First-principles data

calcium gallium oxide (CaGa<sub>2</sub>O<sub>4</sub>) (#91), temperature: 300 by Boltzmann equation in PET-MAD, on a structure that the potential relaxed and DFT didn't -> average lattice thermal conductivity at 300 K from the Boltzmann transport equation with a machine-learned potential 9.61 W/m·K, κ<sub>L</sub> along the highest-κ<sub>L</sub> direction (BTE, MLIP, 300 K) 11.19 W/m·K, smallest eigenvalue of κ<sub>lat</sub> (ML potential, phonon BTE, T = 300 K) 8.82 W/m·K, κ<sub>L</sub> anisotropy (max/min) at 300 K from the phonon BTE with an ML potential 1.27, isotopically pure mean κ<sub>L</sub> at 300 K (MLIP, BTE) 9.66 W/m·K, average fractional linewidth Γ/ω at T = 300 K from the phonon BTE with an ML potential 1.90 %
silver gallium phosphide (AgGaP<sub>4</sub>) (#76), temperature: 300 by Boltzmann equation in PET-MAD, on a structure that the potential relaxed and DFT didn't -> average lattice thermal conductivity at 300 K from the Boltzmann transport equation with a machine-learned potential 4.78 W/m·K, κ<sub>L</sub> along the highest-κ<sub>L</sub> direction (BTE, MLIP, 300 K) 5.11 W/m·K, smallest eigenvalue of κ<sub>lat</sub> (ML potential, phonon BTE, T = 300 K) 4.13 W/m·K, κ<sub>L</sub> anisotropy (max/min) at 300 K from the phonon BTE with an ML potential 1.24, isotopically pure mean κ<sub>L</sub> at 300 K (MLIP, BTE) 4.81 W/m·K, average fractional linewidth Γ/ω at T = 300 K from the phonon BTE with an ML potential 1.47 %
ordered ZnSe<sub>0.5</sub>S<sub>0.5</sub> (#122), temperature: 300 by Boltzmann equation in PET-MAD, on a structure that the potential relaxed and DFT didn't -> average lattice thermal conductivity at 300 K from the Boltzmann transport equation with a machine-learned potential 19.34 W/m·K, κ<sub>L</sub> along the highest-κ<sub>L</sub> direction (BTE, MLIP, 300 K) 19.41 W/m·K, smallest eigenvalue of κ<sub>lat</sub> (ML potential, phonon BTE, T = 300 K) 19.19 W/m·K, κ<sub>L</sub> anisotropy (max/min) at 300 K from the phonon BTE with an ML potential 1.01, isotopically pure mean κ<sub>L</sub> at 300 K (MLIP, BTE) 20.39 W/m·K, average fractional linewidth Γ/ω at T = 300 K from the phonon BTE with an ML potential 1.30 %
ordered CdSb<sub>0.5</sub>P<sub>1.5</sub> (#76), temperature: 300 by Boltzmann equation in PET-MAD, on a structure that the potential relaxed and DFT didn't -> average lattice thermal conductivity at 300 K from the Boltzmann transport equation with a machine-learned potential 2.55 W/m·K, κ<sub>L</sub> along the highest-κ<sub>L</sub> direction (BTE, MLIP, 300 K) 2.56 W/m·K, smallest eigenvalue of κ<sub>lat</sub> (ML potential, phonon BTE, T = 300 K) 2.52 W/m·K, κ<sub>L</sub> anisotropy (max/min) at 300 K from the phonon BTE with an ML potential 1.02, isotopically pure mean κ<sub>L</sub> at 300 K (MLIP, BTE) 2.57 W/m·K, average fractional linewidth Γ/ω at T = 300 K from the phonon BTE with an ML potential 1.73 %